Calculated properties

α-cristobalite SiO2(101) with 4.9 single silanols per nm², reaction Zn-O-H* + TiCl4 → Zn-O-TiCl3* + HCl (next cycle's ligand exchange; following O-H* + ZnMe2 → O-ZnMe* + CH4 and then O-ZnMe* + H2O → O-Zn(OH)* + CH4; the grafted Zn is bonded to one O and one OH of the surface), 1.63 nm² cell by r2SCAN+rVV10 (remark: other bonds change too; so low a frequency is only rough) -> lower bound on the imaginary frequency of the transition state 54 1/cm
β-Si3N4(0001) with 6.0 NH2 and 6.0 NH per nm², etch step (*N)2(*NH)Ti(NH2) + HF(g) → (*N)2(*NH)TiF + NH3(g) (HF replacing NH2; Ti in place of the reacting Si atom), 1.50 nm² cell by r2SCAN+rVV10 (remark: the saddle covers only a later part of the step; so low a frequency is only rough) -> lower bound on the imaginary frequency of the transition state 55 1/cm